Computed values

When ordered W$_{0.25}$Mo$_{0.75}$S$_{2}$ [No. 187] is calculated with rVV10, the lowest optical phonon frequency at Γ (imaginary shown as negative) is 18.48 cm⁻¹.
When In4B4As3Sb5 [Pmm2] (-0.75% uniaxial strain along [100]) is calculated with GGA-PBEsol, the DOS near E$_{F}$ (about ±0.4 eV) is 0.211 states/eV per atom, the elastic strain energy is 0.247 meV/atom and the uniaxial stress (+ tensile, − compressive) is -0.191 GPa.
We ran SCAN on BrF3 [Cmc21] and found that its calculated bandgap is 2.34 eV.
We ran GGA-PBEsol on Sr$_{2}$ScTaO$_{6}$ [No. 38] (shear strain of +3.6% between the [001] and [100] directions) and found that its elastic strain energy is 3.656 meV/atom and its shearing stress (τ) is 2.465 GPa.
We ran PET-OMAD-S+D3(BJ) (machine-learned potential) on Hf$_{3}$Si$_{3}$N$_{8}$ [No. 44] and found that its heat of formation is -1.31 eV atom⁻¹.
When Ti$_{2}$N$_{2}$O [No. 36] (under uniaxial strain of -3% in the [001] direction) is calculated with GGA-PBE (remark: doubtful), the hole effective mass (harmonic mean over directions) is 2.021 m0.
We ran GGA-PBEsol on AlH3 [Pnnm] (+2% uniaxial strain along [100], other dimensions held) and found that its lowest optical phonon frequency at Γ (imaginary shown as negative) is 111.3 cm⁻¹ and its average high-frequency dielectric constant is 4.247.
When In3AlSb2P2 [Amm2] is calculated with PBEsol+D3 (remark: doubtful: it includes the strain energy of another functional's geometry), the heat of formation is -0.12 eV atom⁻¹.